Simulation summary

SiSn(100) slab (space group #44), H-terminated 8.4 Å slab | SCAN | CBM depth below vacuum 3.39 eV